| Formula | Space group | System | Method | Result |
|---|---|---|---|---|
| ZnNi(CN)₄ | No. 132 | - | r2SCAN | ρ 2.13 g/cc; energy above the convex hull of competing phases 239 meV atom⁻¹; atomization energy per atom 5.41 eV/atom |
| BaPtGaO | No. 129 | - | r2SCAN | elastic shear modulus 42 GPa; E 110 GPa |
| LiLa₅Si₄ON₁₀ | No. 1 | - | r2SCAN | K0 143 GPa |
| (0001) Hf₃TaWSi₃N surface | No. 162 | - | r2SCAN | WF 3.61 eV |
| (010) Zr₃Sn surface | No. 63 | - | the study of adsorption in HSE06 (starting from r2SCAN's structures) | ΔE_H* (HSE06) -0.28 eV |
| Cr2VBO6 | P21/c | - | r2SCAN | ρ 4.69 g/cc; energy above the convex hull of competing phases 19 meV atom⁻¹; atomization energy per atom 6.01 eV/atom |
| (110) ZrRe₄Ge₂ surface | No. 136 | - | r2SCAN | r²SCAN adsorption energy E_ads of molecularly adsorbed N₂ -1.01 eV |
| Mn₃FeSiB₄ | No. 71 | - | r2SCAN | ρ 5.98 g/cc; atomization energy per atom 5.18 eV/atom; electronic density of states at the Fermi level N(EF) 0.286 per eV per atom |
| SrCa₃Lu₈O₁₆ | No. 6 | - | r2SCAN | elastic shear modulus 75 GPa; E 188 GPa |
| BaBeH₂F₂ | No. 62 | - | r2SCAN | net spin moment 0.00 μB per atom |
| CaMn(BO₃)₂ | No. 167 | - | r2SCAN | net spin moment 0.00 μB per atom |
| WMo₂BC | No. 63 | ISPIN = 1 | r2SCAN | cell volume per atom 11.6 A^3/atom |
| W₂MoGeSi₅ | No. 42 | - | r2SCAN | ρ 9.14 g/cc; energy above the convex hull of competing phases 31 meV atom⁻¹; atomization energy per atom 5.70 eV/atom; electronic density of states at the Fermi level N(EF) 0.07 per eV per atom |
| LaAgOS | P4/nmm | - | a fit to the RPA's screening (on r2SCAN's bands) | inverse screening radius 1.38 Å⁻¹ |
| CsBa2BiI2 | P-3m1 | - | HSE06 | calculated Eg^dir 1.65 eV; calculated band gap with SOC 1.15 eV |
| Ca₈Ga₁₂O₂₅(O₂) | No. 160 | (101̄0) surface plane | r2SCAN | γ_surf 1.19 J m-2 |